Simulation summary

Q: What does r²SCAN+rVV10 give for intermetallic Mg3Sc (P6_3/mmc)?
A: The enthalpy of mixing ΔH_mix with respect to pure P63/mmc scandium and P63/mmc magnesium is -38.52 meV/atom.

Task: estimate the r²SCAN+rVV10 result for intermetallic MgSc7 (P-6m2).
Answer: enthalpy of mixing ΔH_mix with respect to pure P63/mmc scandium and P63/mmc magnesium 28.30 meV/atom